Computed values

Q: What does PBEsol give for carbon on the boron site in cubic BN (charge -1, C relaxed off the site)?
A: The minimum carbon–nitrogen separation within the combined coordination environment of C and its starting site is 1.47 Å, the radial force constant for the shortest C–N contact (counting N atoms neighbouring C or its unrelaxed site) is 18.3 eV/Å², the interatomic distance from C to each of its 2nd to 3rd nearest N among the neighbours of C and of its original site is 1.48 Å, the C–N stretching force constant for the 2nd to 3rd nearest N atoms among the neighbors of C and of its initial site is 15.0 eV/Å², the minimum carbon–boron separation within the combined coordination environment of C and its starting site is 1.66 Å and the radial force constant for the shortest C–B contact (counting B atoms neighbouring C or its unrelaxed site) is 7.0 eV/Å².

Q: What does r2SCAN give for C on Si's site in β-Si3N4 in P63/m (neutral)?
A: The shortest C–N interatomic distance is 1.53 Å, the k_stretch(C–N) for the nearest N is 3.5 eV/Å², the 2nd shortest C-N interatomic distance around C is 1.54 Å, the bond-stretching force constant between carbon and its 2nd closest nitrogen atom is 3.2 eV/Å², the C–N distance (3rd to 4th nearest N atoms) is 1.54 Å and the C–N stretching force constant for the 3rd to 4th nearest N atoms is 2.5 eV/Å².